DFT results

According to r²SCAN, C3 Ge5 (R3m) has a calculated density of 5.423 g/cc, an average nearest-neighbor distance of 1.968 Å, a lattice constant a of 3.186 Å, a lattice constant c of 41.72 Å and an average of the 4 shortest interatomic distances from the C site of 1.968 Å.

According to r2SCAN+D3(BJ), ordered Ta1.25Nb0.75Se (I4mm) has a calculated density of 11.12 g/cc, an average nearest-neighbor distance of 2.709 Å, a lattice constant a of 4.765 Å, a lattice constant c of 19.73 Å, an average distance from Ta to its 13 nearest neighbors of 3.000 Å and an average distance from Nb to its 13 nearest neighbors of 2.991 Å.

According to r²SCAN, Bi1 Cu1 Li2 (Cmcm) has a calculated density of 5.962 g/cc, an average nearest-neighbor distance of 2.723 Å, a lattice constant a of 8.328 Å, a b of 7.483 Å, a lattice constant c of 5.121 Å and an average of the 15 shortest interatomic distances from the Li site of 3.253 Å.

At the HSE06+D3 level, In2SeS (P3m1) shows a calculated density of 4.969 g/cc, an average nearest-neighbor distance of 2.578 Å, a lattice constant a of 3.950 Å, a lattice constant c of 16.85 Å and an average of the 4 shortest interatomic distances from the In site of 2.631 Å.